(100) Sn3BiSe6 surface (space group P2_1/m), Sn-terminated, with Se (out of SnSe), Se, Bi and Se beneath by r²SCAN+rVV10 -> WF 4.95 eV
Ga3InO6 (space group Cm), H in an interstitial position by HSE06 (remark: The perfect crystal gains by a distortion that a defect or a carrier set off in another calculation, so it is probably unstable at 0 K, and these numbers are for the undistorted form) -> (+/0) thermodynamic transition level above the valence band edge 3.33 eV, (+/0) thermodynamic transition level below the conduction band edge 0.02 eV
gallium mononitride, diffusion of interstitial Si, doubly positive by RPA+ on r²SCAN's orbitals (remark: In r2SCAN a form with the displaced host atom further from the guest, or the host further rearranged, lies up to 0.3 eV below the lowest compact form; this method missed its lab check) -> migration energy barrier E_m within the (0 0 1) plane 1.11 eV
Hf2ON2 (space group I4/mmm), C substituting for O by r²SCAN with HSE06 band edges -> no-phonon line energy for hole trapping by the defect in charge state -1 2.14 eV, structural relaxation energy after a defect of charge -1 captures a hole 0.55 eV, average phonon energy for hole capture in charge state -1 54 meV, Huang–Rhys factor S (lower bound, hole capture, q = -1) 10.3, classical NMP hole-capture barrier (initial charge state -1) 1.14 eV, vertical emission energy for radiative hole capture by the -1 state 1.59 eV
ZnDy2S4 (space group Pnma), Mg substituting for Dy, on the 4a site, fractional coordinates 0, 0, 0 by HSE06 (remark: 4f levels left out) -> (3+/−) thermodynamic transition level above the valence band edge 0.44 eV, (3+/−) thermodynamic transition level below the conduction band edge 2.88 eV
orthorhombic disilicon dinitride oxide, diffusion of interstitial Co, singly positive, unpaired electrons: 2 by CCSD(T) embedded in RPA+ (remark: The program warned of embedding_open_shell_cut; this method missed its lab check) -> diffusion barrier along [0 0 1] 0.39 eV
Te4O9 (space group R-3), excess electron self-trapped as a small polaron by r²SCAN+rVV10 -> energy gain of the trapped state over the delocalized state 0.45 eV, E_c − E_t 1.48 eV, lattice deformation energy 1.03 eV, hopping barrier 0.45 eV
(100) NdSF surface (space group P4/nmm), terminated by half a plane of NdSF, with NdSF beneath by r2SCAN -> γ_surf 1.04 J/m2
PbB4O7 (space group Pmn21), Be on B's site, site 4b at 0.25 0.82 0.97 by r²SCAN with HSE06 band edges (remark: further charges may be stable) -> (0/−) thermodynamic transition level above the valence band edge 0.84 eV, (0/−) thermodynamic transition level below the conduction band edge 4.78 eV
(110) Bi2ZnBa2 surface (space group Ibam), Ba-terminated, with Bi beneath by r²SCAN+rVV10 -> tensile surface stress τ averaged over in-plane directions 0.2 N/m
bismuth sesquioxide (space group P2_1/c), O self-interstitial by r²SCAN with HSE06 band edges (remark: further charges may be stable) -> (0/2−) thermodynamic transition level above the valence band edge 1.08 eV, (0/2−) thermodynamic transition level below the conduction band edge 2.25 eV
beta-stannous sulfide (space group Cmcm), P substituting for S by r²SCAN+rVV10 with HSE06 band edges (remark: By its imaginary polar vibration the perfect crystal would distort at 0 K, and these numbers are for the undistorted form) -> (0/−) thermodynamic transition level above the valence band edge 0.00 eV, (0/−) thermodynamic transition level below the conduction band edge 0.56 eV
CsOH·2H2O (space group Pca2_1), O vacancy, on the 4a site, fractional coordinates 0.2, 0.19, 0.69 by r²SCAN with HSE06 band edges (remark: further charges may be stable) -> (2+/0) thermodynamic transition level above the valence band edge 3.60 eV, (2+/0) thermodynamic transition level below the conduction band edge 2.83 eV
NdKS2 (space group R-3m), Cl substituting for S by r²SCAN+rVV10 with HSE06 band edges (remark: 4f levels left out) -> (+/0) thermodynamic transition level above the valence band edge 3.07 eV, (+/0) thermodynamic transition level below the conduction band edge 0.06 eV
wurtzite gallium(III) antimonide, Te substituting for Sb by r²SCAN+rVV10 with HSE06 band edges -> (+/0) thermodynamic transition level above the valence band edge 0.73 eV, (+/0) thermodynamic transition level below the conduction band edge 0.01 eV
ZnCd4Se5 (space group R3m), Se vacancy, on the 3a site, fractional coordinates 0, 0, 0.45 by r²SCAN+rVV10 with HSE06 band edges (remark: further charges may be stable) -> ZPL (e⁻ capture at q = +1) 0.86 eV, lattice relaxation energy for electron capture by the +1 charge state 1.17 eV, mean phonon energy E_ph for capture of an electron by the +1 charge state 8 meV, Huang–Rhys factor S (lower bound, electron capture, q = +1) 147.1, classical barrier for nonradiative electron capture in the +1 charge state 0.02 eV